DFT results

DFT (r2SCAN) gives CoLaC₂ (P4/nmm, No. 129) a density of 7.122 g/cm³, a mean distance to the nearest neighbour of 1.888 Å, a lattice constant a of 3.755 Å, a lattice constant c of 7.339 Å and a mean distance from the La site to its 5 nearest neighbours of 2.657 Å.
DFT (PBEsol) gives Sn₃Te₄ (C2/m, No. 12) a volume of 30.8 Å³ per atom.
DFT (PBEsol) gives Sn₂Fe₃ (R3̄m, No. 166) (under biaxial strain of -1.5% in the (0001) plane) a strain normal to the (0001) plane of 0.855 %.
hybrid DFT (HSE06) gives Cd₂Pb₄O₄BrCl₃ (P1, No. 1) (under biaxial strain of -0.75% in the (010) plane) a mean electron effective mass of 0.46 electron masses.
DFT (PBEsol) gives Lu₂NiS₄ (Fd3̄m, No. 227) (remark: not the ground state) a net magnetic moment of 0.25 μB per atom.
AM05 gives Ni₂LaMgSb₂ (P3̄m1, No. 164) a density of states within about 0.2 eV of the Fermi level of 0.534 states/eV per atom.
DFT (r2SCAN) predicts that BaSbAs₂ (C2/m, No. 12) (applied [010]–[100] shear of +2.25%) has a density of states within about 0.2 eV of the Fermi level of 0.050 states/eV per atom, an energy relative to the unstrained cell of 1.265 meV/atom and a shear stress of 0.596 GPa.
PET-OMat-S (machine-learned potential) gives MoNa₂F₆ (P3̄1m, No. 162) a lowest optical phonon at the zone centre (negative if imaginary) of 69.15 cm⁻¹.